Computed values

When PtTa$_3$ (Pm-3n, cubic) is calculated with HSE06 (remark: without LO-TO splitting), the highest phonon wavenumber at q = 0 (without LO–TO splitting) is 273 1/cm.
When IrNbTaTi (F-43m, cubic) (-1.5% biaxial strain in the (001) plane) is calculated with HSE06 (remark: without LO-TO splitting), the highest phonon wavenumber at q = 0 (without LO–TO splitting) is 267 1/cm.
We ran AM05 on PdTiGe (F-43m, cubic) and found that its E$_{form}$ is -0.64 eV/atom.
When LaRu2Si2N (I4/mmm) (+1.5% uniaxial strain along [110]) is calculated with r2SCAN+SOC, the N(E) within ~0.2 eV of E$_F$ is 0.220 states/eV per atom, the strain energy E$_s$ is 2.052 meV/atom and the uniaxial stress (tension positive) is 2.809 GPa.
We ran PBEsol on SrBaSbF (P4/nmm, tetragonal) (remark: without LO-TO splitting) and found that its highest phonon wavenumber at q = 0 (without LO–TO splitting) is 209 1/cm.
We ran r²SCAN on Fr$_2$AsCl$_5$ (I4mm, tetragonal) and found that its lowest ω$_{opt}$(Γ) (< 0 if imaginary) is 29.72 1/cm, its relative permittivity ε$_r$ (electronic contribution, averaged over directions) is 2.777, its directionally averaged long-wavelength refractive index is 1.666 and its double refraction (n$_e$ − n$_o$) is -0.121.
We ran PBEsol on Ag$_3$Pt$_5$ (R-3m, rhombohedral) (on the lattice of Pt5Pd3) and found that its N(E) within ~0.2 eV of E$_F$ is 0.702 states/eV per atom.
We ran TASK on SnMg$_3$Te$_4$ (P4/mmm, tetragonal) and found that its m$_e$* is 0.27 mₑ.
We ran PBEsol on Al$_2$ZnAgY (I4mm, tetragonal) and found that its E$_{form}$ is -0.39 eV/atom.
When LiIrS2 (P-3m1) is calculated with WC, the calculated E$_g$^dir is 1.211 eV.
When B3N2P (I-4m2) is calculated with GAM, the Voigt–Reuss–Hill shear modulus is 256.3 GPa, the Young's modulus (Voigt–Reuss–Hill average) is 574.6 GPa, the C$_{11}$ is 575.6 GPa, the C$_{12}$ is 38.50 GPa and the C$_{13}$ is 120.0 GPa.
We ran PBEsol on BiAg2GaS4 (I-4) and found that its E$_{form}$ is -0.33 eV/atom.